Simulation summary

Q: What does GAM give for the neutral arsenic vacancy in K2LiAs (space group Cmcm, no. 63) (32-atom cell, from the pure elements) (remark: doubtful: it includes the strain energy of another functional's geometry)?
A: The formation energy is 2.10 eV.